Computed values

r²SCAN+rVV10 predicts that a (101̄1)-oriented intermetallic FeNi₆ surface (space group R3̄) (d_slab = 12.3 Å) has a density of states within about 0.2 eV of the Fermi level of 0.987 states/eV per atom, a spin polarisation near the Fermi level of -69.47 % and a largest spin moment on one atom of 3.146 μB.
r²SCAN+SOC gives iridium platinum palladium silicide (IrPt₅Pd₄Si₅) (space group C2) (near pair) (remark: doubtful: it includes the strain energy of another functional's geometry) an interaction energy of the pair (negative for attraction) of -0.002 eV.
HSE12s predicts that a (100)-oriented AlB₂PAs₂ surface (space group Imm2) (d_slab = 3.5 Å) has a calculated smallest direct gap of 2.394 eV.
r²SCAN+D3(BJ) predicts that a Cu_Zn center in zinc bromide (ZnBr₂) (space group P4₂/nmc) (sublattice concentration 1/8) has a net spin moment of the cell of 1 μB and a largest spin moment on one atom of 0.459 μB.
HSE06 gives the (101̄1) facet of barium bismuth oxide (BaBi₂O₆) (space group P3̄1m) (d_slab = 3.7 Å) an ionization energy of 7.57 eV.
PBEsol gives ordered Mg₀.₈Zn₀.₂In (space group P4/mmm) a volume of 21.9 Å³/atom.
r2SCAN predicts that calcium platinum germanide (CaPt₄Ge₂) (space group P4₂/mnm) has a density of states within about 0.4 eV of the Fermi level of 0.404 states/eV per atom.
MGGAC gives an Al_Sn center (site 2 of 4) in a sheet of HfSn₄SSe₉ (with 25% aluminum) a work function of 6.81 eV.
HSE06 predicts that a Pt_Ag center in chalcopyrite AgInTe₂ (sublattice concentration 1/8) has a substitution energy of 1.14 eV.
r2SCAN predicts that ordered Nb₃Al₀.₅Ga₀.₅ (space group Pm3̄) has a calculated band gap of 0.00 eV.
optPBE-vdW gives a F_O center in yttrium oxide (Y₄O) (space group Pm3̄m) (sublattice concentration 1/8) a density of states within about 0.4 eV of the Fermi level of 1.186 states/eV per atom.
PBEsol gives a v_Ni× center in HMnNiO₃ (space group Cmc2₁) (24-atom simulation cell) (remark: doubtful: the moment doesn't fit the electron count, so bands are partly filled on this k-mesh) a net spin moment of the cell of 0.960 μB and a largest spin moment on one atom of 2.948 μB.
SG4 gives the (110) facet of barium zirconium oxide (Ba₂Zr₃O₈) (space group C2/m) (d_slab = 11.5 Å) (remark: doubtful: it includes the strain energy of another functional's geometry) a surface energy of 0.80 J/m2.
r²SCAN+rVV10 gives manganese nickel sulfide (MnNi₂S₆) (space group C2/m) a volume of 17.6 Å³/atom.
r2SCAN gives Al substituting for Si (site 1 of 3) in PtNi2Si3 (space group R3m) (1 in 12) a substitution energy of -0.64 eV.
SevenNet-l3i5 (machine-learned potential) predicts that the (100) surface of Hf2Ni2Sn (space group P42/mnm) (10.5 Å film) has a surface energy of 1.31 J/m2.